* monoclinic Mo2TaY5O16 in P2/c, No. 13: r²SCAN crystal density 5.90 g/cm^3, decomposition energy (negative if stable) 32 meV/atom, cohesion energy 6.82 eV per atom
* cubic Al8Ir7Os in Pm-3m, No. 221, spin-orbit: if heavy: the Boltzmann equation for a metal (on r2SCAN's electron-phonon coupling, with PBEsol's spin-orbit correction) ρ_ph(300 K) from r2SCAN with any SOC correction 2.30 micro-ohm cm, ρ_ph(300 K) along the best-conducting direction (r2SCAN, SOC-corrected where applicable) 2.30 micro-ohm cm, ρ_max/ρ_min over directions (r2SCAN, SOC-corrected where applicable) 1.00, conduction-electron mean free path at room temperature calculated with r2SCAN plus any correction for spin-orbit interaction 133.1 nm, Drude transport lifetime τ_tr at room temperature 113.1 fs, 300 K resistivity of 8-nm-wide square nanowires from r2SCAN, corrected for spin-orbit interaction where applicable 35.6 micro-ohm cm
* BaCa3Se4 in R-3m: HSE theoretical VBM–CBM gap 2.66 eV
* orthorhombic MgCaSi in Pnma, No. 62: r²SCAN total magnetic moment per atom 0.00 μB per atom